DFT results

RPBE//rev-vdW-DF2 gives the reaction Al(CH3)* → Al* + CH3* on Cu(111) a barrier height from the adsorbed reactant to the transition state of 1.80 eV. rev-vdW-DF2 predicts that the reaction W(N(CH3)2)2* → W(CH3NCH2)(N(CH3)2)* + H* on W(110) has a r(C···H) of the scissile bond in the transition structure of 1.53 Å, an abs(ν$_{imag}$) at the TS, rigid slab of 1058 cm⁻¹, a net adsorbate charge at the transition state from Bader analysis of -0.86 e and a ΔE$_{ZPE}$‡ for the forward reaction of -0.17 eV. ωB97M-V/SMD//B3LYP-D4 gives the aqueous cleavage of the Si-N bond of Si(NH2)3-NHSiH3 (a cluster model of silicon nitride) by water (helped by H2SO4) (3 further explicit waters, etchant at 1 mol/L, its parts already together, an alternative to the lowest path found, associative path) (remark: this method missed its lab check; rough, as a constrained structure stands in for a saddle; ωB97M-V's Si-N barriers are far below those from measured etch rates) an activation free energy at 25 °C (largest rise from the reactants or any earlier minimum) of 50.7 kJ mol⁻¹. PBE0-D3(BJ)//ωB97X-D3(BJ) gives the gas-phase dissociative electron attachment e⁻ + Hf(NMe2)2(OEt) → Hf(NMe2)(OEt) + NMe2⁻ (remark: not checked against measurements) a thermodynamic threshold energy at 0 K of 3.35 eV.